Simulation summary

| Formula | Symmetry | System | Theory | MLIP migration energy for vacancy-mediated Li diffusion along the most favorable pathway [eV] |
|---|---|---|---|---|
| Cs₁₆Li₁₆Co₇O₂₈(CO₄) | P1, triclinic | ion: Li, by: vacancy, directions: 1 | a learned potential (on structures that it relaxed and DFT didn't) | 0.77 |
| lithium manganese iron oxide Li₂MnFeO₄ | Imma, orthorhombic | ion: Li, by: vacancy, directions: 1 | a learned potential (on structures that it relaxed and DFT didn't) | 0.32 |